Computed values

DFT-r2SCAN gives the (311) surface of Sr6SnO8 [Fm-3m] a γ_surf of 1.1 J m-2.
DFT-r2SCAN gives Ag2ZnIn2S5 [Cm] a calculated minimum direct energy gap of 0.61 eV.